When ordered Sn$_{0.0625}$Ge$_{0.0625}$Si$_{0.875}$ [Amm2, no. 38] is calculated with GFN1-xTB (tight binding), the bulk modulus B is 82 GPa.

We ran PET-OMat-S+D3(BJ) (machine-learned potential) on an isolated sheet of Bi$_{4}$Sb$_{2}$Te$_{9}$ [C2/m, no. 12] (1 ML) and found that its formation energy from the elements is -0.11 eV per atom.

We ran DFT-PBE on ferroelectric lithium niobate [R3c, no. 161] and found that its single-crystal elastic constant C44 is 45.43 GPa, its Poisson's ratio (Hill) is 0.274, its longitudinal sound speed in the polycrystalline material is 6.256 km/s, its aggregate shear-wave velocity V$_{S}$ is 3.490 km/s and its Debye temperature from elastic wave velocities is 521.8 K. When LiNbO3 (R3c) is measured, the C44 is 59.5 GPa (single crystal, constant electric field), the Poisson's ratio is 0.25, the longitudinal speed of sound is 6570 m/s, or 6.57 km/s, the transverse speed of sound is 3600 m/s (single crystal, quasi-shear wave, about 5 deg from Z axis in Y-Z plane) and the Debye temperature is 503 K.

When the Li_Al^{0} defect in lithium tetrabromoaluminate [Cmmm, No. 65] (48-atom simulation cell) is calculated with DFT-PBEsol (remark: doubtful: the moment doesn't fit the electron count, so bands are partly filled on this k-mesh), the total spin moment m$_{s}$ of the cell is 1.27 μ_B and the maximum site-projected spin moment is 0.109 μ_B.

We ran PW91 on the PbSiC$_{2}$(11$\bar{2}$0) surface [P3m1, no. 156] (6.8 Å thin film) and found that its electron affinity is 4.66 eV.

We ran PBE0@PBE on the ordered Hf$_{0.5}$Zr$_{0.5}$O$_{2}$(100) surface [Pmmn, no. 59] (7.1 Å thin film) and found that its E$_{vac}$ − E$_{VBM}$ is 7.39 eV.

We ran DFT-PBE on the AlZn$_{2}$Mn$_{3}$(110) surface [P4/mmm, no. 123] (5.8 Å thin film) and found that its total magnetic moment per atom is 1.57 μB per atom.

When a neutral gallium-on-yttrium antisite in Ga$_{2}$Y [P6/mmm, no. 191] (24-atom host supercell, Ga-rich regime) is calculated with PET-MAD-S 1.6 (machine-learned potential), the defect formation energy is 1.10 eV.